Crystal & Space group & Case & Functional & Result \\
\hline
TaN & P-6m2 & Ag on N's site & DFT (r2SCAN) & Ag Bader charge -0.84 e; Ag site moment, m(Ag) 0.22 Bohr magnetons; relaxation volume ΔV_rel 17.3 Å³; shortest silver-tantalum distance 2.41 angstrom; shortest silver-nitrogen distance 2.96 angstrom \\
cubic copper & Fm-3m & (111) cleavage through a layer of substitutional Ag on Cu sites, 4.52 Ag atoms/nm² (1 per 4 primitive surface cells), charge-neutral supercell, cleaved between atomic layers 2.06 Å apart, Ag on the relaxed cleavage surface & DFT (r2SCAN) & Ag Bader charge -0.12 e; shortest silver-copper distance 2.555 angstrom; z(Ag) − z(topmost host atom) 0.38 angstrom \\
TiN & Fm-3m & Ag on N's site & DFT (r2SCAN) & Ag Bader charge -0.78 e; Ag site moment, m(Ag) 0.0 Bohr magnetons; relaxation volume ΔV_rel 15.3 Å³; shortest silver-titanium distance 2.39 angstrom; shortest silver-nitrogen distance 3.00 angstrom \\
cubic iridium & Fm-3m & Ag solute atom at an Ir lattice site, coherent TB on (111), & DFT (r2SCAN) & QTAIM charge of Ag in the site adjacent to the fault plane 0.19 e; nearest-neighbour distance of Ag at the site closest to the fault plane 2.757 angstrom; silver Bader net charge away from the fault (bulk-like site) 0.20 e; nearest-neighbor distance of Ag far from the fault 2.754 angstrom; relaxation volume far from the fault 2.3 Å³ \\
Ag adatom on a free-standing 1H-MoS2 monolayer containing a single top-layer S vacancy & - & landing site when arriving from above & r2SCAN+rVV10 & net Bader charge of Ag 0.14 e; local magnetic moment on the Ag atom from Hirshfeld partitioning 0.06 Bohr magnetons; total magnetisation 1 Bohr magnetons; r_min(Ag–Mo) 2.79 angstrom \\
cubic zirconium mononitride & Fm-3m & Ag diffusion by exchange with a vacancy, substitutional on the N site, paired with V_N & DFT (r2SCAN) & q_Bader(Ag) at the transition state -1.10 e; magnetic moment of Ag at the transition state 0.0 Bohr magnetons; saddle-point relaxation volume 23.6 Å³; closest Ag-N contact in the saddle-point configuration 2.17 angstrom; closest Ag-Zr contact in the saddle-point configuration 2.52 angstrom \\
Ta2C & P-3m1 & Ag migration by the interstitial mechanism & DFT (r2SCAN) & Q_Bader(Ag), lowest-energy state -1.45 e; μ(Ag) in the lowest-energy state 0.0 Bohr magnetons; ground-state relaxation volume 24.2 Å³; shortest Ag-Ta distance in the lowest-energy state 2.43 angstrom; shortest Ag-C distance in the lowest-energy state 2.55 angstrom \\
MoSi2 & I4/mmm & Ag migration by the vacancy mechanism, on Si's site, paired with a vacancy of Si & DFT (r2SCAN) & Q_Bader(Ag), lowest-energy state -0.29 e; μ(Ag) in the lowest-energy state 0.0 Bohr magnetons; ground-state relaxation volume 4.8 Å³; shortest Ag-Si distance in the lowest-energy state 2.52 angstrom; shortest Ag-Mo distance in the lowest-energy state 2.67 angstrom \\